DFT results

We ran r2SCAN+rVV10 on the reaction N-H* + MoO2Cl2 → N-MoOCl2(OH)* on silicon (100)-(2×1) surface in which every dimer carries one NH2 group and one hydrogen atom (NH2 always on the same side of the row) (A = 1.18 nm² per cell) (remark: this method missed its lab check on barriers; a spin crossing wasn't calculated; other bonds change too; the saddle may be that of another motion) and found that its transition-state energy relative to the adsorbed state is 0.51 eV, its ΔE‡ relative to the separated reactants is -0.71 eV and its largest barrier from any local minimum along the path is 1.14 eV. We ran RPBE//r2SCAN+rVV10 on the reaction Ru(EtCp)2 → Ru(EtCp)* + EtCp* (Ru(EtCp)2 = bis(ethylcyclopentadienyl)ruthenium) on disordered RuO2 layer on Ru(0001), with 3.8 OH per nm² (a model of ruthenium's native oxide) (1.57 nm² cell) (remark: r2SCAN+rVV10 missed its lab check on barriers; a lower path may exist; its electronic state is in doubt; one patch of a glass that a learned potential made; the saddle covers only part of the step) and found that its transition-state energy relative to the adsorbed state is 2.88 eV and its ΔE‡ relative to the separated reactants is 3.41 eV. When the reaction CoCp(CO)2 → Co(CO)2* + C5H5* (CoCp(CO)2 = dicarbonyl(cyclopentadienyl)cobalt) on pristine Cu(111) (A = 0.88 nm² per cell) is calculated with rev-vdW-DF2//r2SCAN+rVV10 (remark: r2SCAN+rVV10 missed its lab check on barriers; a lower path may exist; a structure isn't fully relaxed; its electronic state is in doubt; the path was followed in a higher electronic state; the saddle may be that of another motion), the transition-state energy relative to the adsorbed state is 0.62 eV and the ΔE‡ relative to the separated reactants is -0.29 eV. When the reaction C5H15N2Si* → CH3* + C4H12N2Si* at a full inhibitor layer of tris(dimethylamino)(methyl)silane (bound by SiMe(NMe2)3 → SiC5H15N2* + C2H6N*; 1.3 per nm²) on pristine Mo(110) (A = 1.54 nm² per cell) is calculated with optB88-vdW//r2SCAN+rVV10 (remark: r2SCAN+rVV10 missed its lab check on layers' densities and losses; a higher saddle may lie on the way), the activation barrier is 0.90 eV. We ran rev-vdW-DF2//r2SCAN+rVV10 on the reaction Ru(cymene)(chd·H)* + H2 → RuH(cymene)(chd·H)* + H* (with that H on an atom that held the fragment) on amorphous HfO2 with 6.7 OH per nm², functionalized through O-H* + Ru(cymene)(chd) → O-Ru(cymene)(chd·H)*, chd = cyclohexadiene (A = 1.19 nm² per cell) (remark: not checked against measurements; a lower path may exist; one patch of a glass that a learned potential made) and found that its transition-state energy relative to the adsorbed state is 1.59 eV and its ΔE‡ relative to the separated reactants is 1.48 eV. We ran optB88-vdW//r2SCAN+rVV10 on the reaction Mo(CO)6 → Mo(CO)5* + CO* at a full inhibitor layer of hexafluoroacetylacetone (enol) (bound by Hhfac → C5HO2F6* + ½ H2; 2.8 per nm²) on clean TiN(100) (A = 1.78 nm² per cell) (remark: not checked against measurements; from a constrained structure, not a true saddle; its electronic state is in doubt) and found that its transition-state energy relative to the adsorbed state is 5.07 eV. We ran HSE06-D3(BJ)//r2SCAN+rVV10 on the reaction Ru(C6H6)* + H2 → Ru(H2)* + C6H6 (with the co-reactant's H-H bond parted) on hydroxylated monoclinic ZrO2(-111), with 4.5 bridging OH per nm², carrying the product of Ru(C6H6)(chd) → Ru(C6H6)* + chd (A = 1.33 nm² per cell) (remark: not checked against measurements; a lower path may exist) and found that its transition-state energy relative to the adsorbed state is 0.63 eV and its ΔE‡ relative to the separated reactants is 0.44 eV. We ran HSE06-D3(BJ)//r2SCAN+rVV10 on the reaction Hf(MeCp)2Me2 → Hf(MeCp)2Me* + Me* (Hf(MeCp)2Me2 = dimethylbis(methylcyclopentadienyl)hafnium) on amorphous MoO3 surface bearing 4.1 OH groups per square nanometer, a model of the native oxide on Mo metal (A = 1.46 nm² per cell) (remark: r2SCAN+rVV10 missed its lab check on barriers; from a constrained structure, not a true saddle; one patch of a glass that a learned potential made) and found that its transition-state energy relative to the adsorbed state is 0.90 eV and its ΔE‡ relative to the separated reactants is -0.04 eV. When the reaction C4H9S* → C4H8 + SH* at a full inhibitor layer of butanethiol (bound by BuSH → C4H9S* + H*; 2.5 per nm²) on clean TiC(100) (A = 1.21 nm² per cell) is calculated with rev-vdW-DF2//r2SCAN+rVV10 (remark: r2SCAN+rVV10 missed its lab check on layers' densities and losses), the activation barrier is 1.36 eV. When the reaction Ru(cymene)(chd·H)* + H2 → Ru(chd·H)(H2)* + cymene (with the co-reactant's H-H bond parted) on amorphous Si3N4 with 4.3 NH2 and 4.3 NH per nm², carrying the product of N-H* + Ru(cymene)(chd) → N-Ru(cymene)(chd·H)* (A = 1.16 nm² per cell) is calculated with optB88-vdW//r2SCAN+rVV10 (remark: not checked against measurements; a lower path may exist; crowded by its periodic images; its edge-sharing tetrahedra may be unusually reactive; one patch of a glass that a learned potential made; the reference surface relaxed to a lower form; the saddle covers only part of the step; the slab has a lower form; the surface rearranged as it relaxed), the transition-state energy relative to the adsorbed state is 0.92 eV and the ΔE‡ relative to the separated reactants is 0.78 eV. When the reaction C6H15O3Si* → C6H14O3Si + H* at a full inhibitor layer of trimethoxy(propyl)silane (bound by Si(nPr)(OMe)3 → SiC6H15O3* + ½ H2; 1.9 per nm²) on pristine Ru(0001) (A = 1.57 nm² per cell) is calculated with rev-vdW-DF2//r2SCAN+rVV10 (remark: r2SCAN+rVV10 missed its lab check on layers' densities and losses), the activation barrier is 0.66 eV, the reaction energy before product desorption is -0.06 eV, the reaction energy including product desorption is 1.68 eV and the gaseous product desorption energy is 1.74 eV. We ran HSE06-D3(BJ)//r2SCAN+rVV10 on the reaction C4H10O3P* + H2 → BuPO3H2 + H* at a full inhibitor layer of butylphosphonic acid (bound by BuPO3H2 + OH* → PC4H10O3* + H2O; 1.4 per nm²) on amorphous WO3 with 4.1 OH per nm² (a model of tungsten's native oxide) (1.46 nm² cell) (remark: r2SCAN+rVV10 missed its lab check on layers' densities and losses; a lower path may exist; one patch of a glass that a learned potential made) and found that its transition-state energy relative to the adsorbed state is 2.19 eV and its ΔE‡ relative to the separated reactants is 2.10 eV.